DFT results

crystal; system; functional; remark; result
SiBrI* → SiBr* + I* elementary reaction on Si-terminated ZrSi2 ((021) facet, axes c < a < b); -; harmonic transition-state theory on rev-vdW-DF2; this method missed its lab check on barriers; "200 °C forward rate constant, log10(k/s⁻¹) 11.4; 300 °C forward rate constant, log10(k/s⁻¹) 11.6; 400 °C forward rate constant, log10(k/s⁻¹) 11.7; log10 of the reverse rate constant in s⁻¹ at 300 °C, per site at unit coverages 2.5"
reaction Al(N(CH3)2)(hfac)* → Al(N(CH3)2)* + hfac* on Al/Cu-terminated θ-CuAl2(101); hfac: hexafluoroacetylacetonate; harmonic transition-state theory on r2SCAN+rVV10//rev-vdW-DF2; "the same calculation in rev-vdW-DF2 missed its lab check on barriers; the surface itself rearranges; a much lower path may exist; DFT didn't follow the whole path"; "200 °C forward rate constant, log10(k/s⁻¹) -4.8; 300 °C forward rate constant, log10(k/s⁻¹) -1.4; 400 °C forward rate constant, log10(k/s⁻¹) 1.0; log10 of the reverse rate constant in s⁻¹ at 300 °C, per site at unit coverages 7.6"
the reaction HCN* → CH* + N* on Pt(111); -; harmonic transition-state theory on rev-vdW-DF2; this method missed its lab check on barriers; "200 °C forward rate constant, log10(k/s⁻¹) -2.0; 300 °C forward rate constant, log10(k/s⁻¹) 0.6; 400 °C forward rate constant, log10(k/s⁻¹) 2.4; log10 of the reverse rate constant in s⁻¹ at 300 °C, per site at unit coverages -3.3; log10 γ at 300 °C, γ = reaction probability per gas-surface collision -6.5"
decomposition of adsorbed RhCl(PF3)2 to adsorbed RhCl(PF3) and adsorbed PF3 on Rh(111) with 23.5 preadsorbed B atoms per nm²; surface cell area 1.57 nm²; harmonic transition-state theory on RPBE//rev-vdW-DF2; "the surface itself rearranges; a bond is so stretched that an adsorbate may be little more than its pieces; the layer rearranges into a higher form than its reference, and a lower one may exist; it may split as it lands; the layer has a lower arrangement that the search missed; the barrier may be far too high, as the path may not begin at the reactant's lowest pose; the search may have missed a lower arrangement of the layer; may be too fast, as any rise to the separated fragments isn't counted"; "200 °C forward rate constant, log10(k/s⁻¹) 3.7; 300 °C forward rate constant, log10(k/s⁻¹) 5.4; 400 °C forward rate constant, log10(k/s⁻¹) 6.7"
elementary step MoO2Cl2* → MoOCl2* + O* on CO-covered Mo(110) with 7.1 preadsorbed CO per nm²; surface cell area 1.12 nm²; harmonic transition-state theory on rev-vdW-DF2; "this method missed its lab check on clean surfaces' barriers; it may split as it lands; may be too fast, as any rise to the separated fragments isn't counted"; "200 °C forward rate constant, log10(k/s⁻¹) 8.5; 300 °C forward rate constant, log10(k/s⁻¹) 9.3; 400 °C forward rate constant, log10(k/s⁻¹) 9.8"
Ir(acac)(CO)2* → Ir(CO)2* + acac* on Ir(111) with 11.2 Al per nm² preadsorbed; 1.61 nm² cell, acac: acetylacetonate; harmonic transition-state theory on RPBE//rev-vdW-DF2; "the surface itself rearranges; a bond is so stretched that an adsorbate may be little more than its pieces; the layer rearranges into a higher form than its reference, and a lower one may exist; it may split as it lands; the search may have missed a lower arrangement of the layer; no saddle was found on the path; may be too fast, as any rise to the separated fragments isn't counted"; "200 °C forward rate constant, log10(k/s⁻¹) 11.6; 300 °C forward rate constant, log10(k/s⁻¹) 12.0; 400 °C forward rate constant, log10(k/s⁻¹) 12.2"
dissociation of adsorbed Al(dmap)(CH3)2 into adsorbed Al(CH3)2 and adsorbed dmap on Al-terminated Ni2Al3(10-11); dmap: 1-dimethylamino-2-propoxide; harmonic transition-state theory on optB88-vdW//rev-vdW-DF2; "the same calculation in rev-vdW-DF2 missed its lab check on barriers; the barrier may be too low, as DFT didn't follow the whole path; DFT didn't follow the whole path"; "200 °C forward rate constant, log10(k/s⁻¹) 7.3; 300 °C forward rate constant, log10(k/s⁻¹) 8.2; 400 °C forward rate constant, log10(k/s⁻¹) 8.9; log10 of the reverse rate constant in s⁻¹ at 300 °C, per site at unit coverages 5.9; log10 γ at 300 °C, γ = reaction probability per gas-surface collision 0.0"
the reaction Ru(hfac)* + H* → Ru* + Hhfac* on Ru(0001); Hhfac: hexafluoroacetylacetone (enol), hfac: hexafluoroacetylacetonate; harmonic transition-state theory on rev-vdW-DF2; "this method missed its lab check on barriers; the barrier may be far too high, as the path may not begin at the reactant's lowest pose; an earlier saddle may be higher"; "log10 of the forward rate constant in s⁻¹ at 200 °C, per site at unit coverages -1.1; log10 of the forward rate constant in s⁻¹ at 300 °C, per site at unit coverages 1.5; log10 of the forward rate constant in s⁻¹ at 400 °C, per site at unit coverages 3.4; log10 of the reverse rate constant in s⁻¹ at 300 °C, per site at unit coverages 5.2"
reaction AlH(N(CH3)2)2* → Al(N(CH3)2)2* + H* on Al/Ru-terminated RuAl(110); -; harmonic transition-state theory on r2SCAN+rVV10//rev-vdW-DF2; "the same calculation in rev-vdW-DF2 missed its lab check on barriers; the slab's lower magnetic state isn't used"; "200 °C forward rate constant, log10(k/s⁻¹) 10.8; 300 °C forward rate constant, log10(k/s⁻¹) 11.2; 400 °C forward rate constant, log10(k/s⁻¹) 11.6; log10 γ at 300 °C, γ = reaction probability per gas-surface collision 0.0"
surface dissociation step CHCHCHCHCCH* + * → CHCCHCHCHC* + H* on N/Ti-terminated TiN(100); -; harmonic transition-state theory on rev-vdW-DF2; this method missed its lab check on barriers; "200 °C forward rate constant, log10(k/s⁻¹) 2.1; 300 °C forward rate constant, log10(k/s⁻¹) 4.0; 400 °C forward rate constant, log10(k/s⁻¹) 5.3; log10 of the reverse rate constant in s⁻¹ at 300 °C, per site at unit coverages 10.4"
*SiCl3N(C(CH3)(NCH3))(CH3) → *Me-amd + *SiCl3 on CoSi2(110) (Co/Si-term.); Me-amd: N,N'-dimethylacetamidinate; harmonic transition-state theory on optB88-vdW//rev-vdW-DF2; "the same calculation in rev-vdW-DF2 missed its lab check on barriers; a lower, chelated state may have been missed; the saddle is mainly another motion than the bond's breaking"; "200 °C forward rate constant, log10(k/s⁻¹) 3.8; 300 °C forward rate constant, log10(k/s⁻¹) 5.0; 400 °C forward rate constant, log10(k/s⁻¹) 5.9"
step Al(C2H5)3* → Al(C2H5)2* + C2H5* on the (001) surface of η2-CuAl (b < c < a) with Al/Cu termination; -; harmonic transition-state theory on RPBE//rev-vdW-DF2; the saddle has no imaginary mode on a rigid slab; "200 °C forward rate constant, log10(k/s⁻¹) 12.3; 300 °C forward rate constant, log10(k/s⁻¹) 12.3; 400 °C forward rate constant, log10(k/s⁻¹) 12.3; log10 of the reverse rate constant in s⁻¹ at 300 °C, per site at unit coverages 7.9; log10 γ at 300 °C, γ = reaction probability per gas-surface collision -4.9"
Mo3Si(110) surface reaction SiHCl3* → SiCl3* + H* (Si-terminated slab, 8.9 at./nm² of preadsorbed Si); surface cell area 1.35 nm²; harmonic transition-state theory on optB88-vdW//rev-vdW-DF2; "the same calculation in rev-vdW-DF2 missed its lab check on clean surfaces' barriers; may be too fast, as any rise to the separated fragments isn't counted"; "200 °C forward rate constant, log10(k/s⁻¹) 6.9; 300 °C forward rate constant, log10(k/s⁻¹) 7.8; 400 °C forward rate constant, log10(k/s⁻¹) 8.4; log10 γ at 300 °C, γ = reaction probability per gas-surface collision -3.3"
SiHCl3* → SiHCl2* + Cl* step on a NiSi(111) slab with Ni/Si termination and 1.9 acac per nm² already adsorbed; 1.54 nm² cell, acac: acetylacetonate; harmonic transition-state theory on rev-vdW-DF2; "this method missed its lab check on clean surfaces' barriers; the path may rise further; only an estimate, as no saddle converged"; "200 °C forward rate constant, log10(k/s⁻¹) 7.7; 300 °C forward rate constant, log10(k/s⁻¹) 8.4; 400 °C forward rate constant, log10(k/s⁻¹) 8.9; log10 of the reverse rate constant in s⁻¹ at 300 °C, per site at unit coverages -1.5; log10 of the reactive sticking probability at 300 °C, assuming no blocking by the layer -3.8"
reaction SiCH3* → CH3* + Si* on Si-terminated NiSi2(111) precovered with 5.2 CH3 per nm²; surface cell area 1.15 nm²; harmonic transition-state theory on optB88-vdW//rev-vdW-DF2; the same calculation in rev-vdW-DF2 missed its lab check on clean surfaces' barriers; "200 °C forward rate constant, log10(k/s⁻¹) 1.9; 300 °C forward rate constant, log10(k/s⁻¹) 3.8; 400 °C forward rate constant, log10(k/s⁻¹) 5.2; log10 of the reverse rate constant in s⁻¹ at 300 °C, per site at unit coverages 1.8"
splitting of surface-bound CH3OH into surface-bound CH3O and one hydrogen adatom on the silicon/titanium-terminated (131) face of C54 TiSi2 (a-axis shortest, c-axis longest); -; harmonic transition-state theory on RPBE//rev-vdW-DF2; -; "200 °C forward rate constant, log10(k/s⁻¹) 9.5; 300 °C forward rate constant, log10(k/s⁻¹) 10.2; 400 °C forward rate constant, log10(k/s⁻¹) 10.6; log10 of the reverse rate constant in s⁻¹ at 300 °C, per site at unit coverages 2.4; log10 γ at 300 °C, γ = reaction probability per gas-surface collision -0.2"